DFT (r2SCAN) run on Ga2Mg3O6 (space group #160) finished: bulk modulus B = 160 GPa
DFT (r2SCAN) run on Cd2Mn (space group #123), lattice parameters set to MnAl2 values (remark: doubtful) finished: bulk modulus B = 218 GPa
DFT-PBEsol run on PtSiTi (space group #62) finished: bulk modulus B = 206 GPa
PET-OMAD-S (machine-learned potential) run on Al4Pd2Sc3 (space group #174), lattice parameters set to Sc3Pd2In4 values finished: bulk modulus B = 55 GPa
HSEsol run on AlCr2O6Sc (space group #146) finished: bulk modulus B = 243 GPa
MACE-MPA-0 (machine-learned potential) run on MoNiPtV (space group #47) finished: bulk modulus B = 231 GPa
SevenNet-0 (machine-learned potential) run on Mg2Ru2O7 (space group Fd-3m) finished: bulk modulus B = 151 GPa
MACE-MPA-0 (machine-learned potential) run on PdCo2Sn4 (space group C2/m) finished: bulk modulus B = 100 GPa